First-principles data

Formula & Symmetry & System & Theory & Result \\
\hline
In2 N1 Ni6 & P4/mmm, no. 123 & - & rVV10 & density of states within about 0.4 eV of the Fermi level 0.759 states/eV per atom \\
O5 Sr1 Ti2 & C2, no. 5 & neutral titanium vacancy (V$_\text{Ti}$) (site 1 of 3), 48-atom host supercell & HSE06 & computed widest gap near the Fermi level 2.847 eV; computed gap between filled and empty levels 2.847 eV; net spin moment of the cell 2 μB; largest spin moment on one atom 0.643 μB \\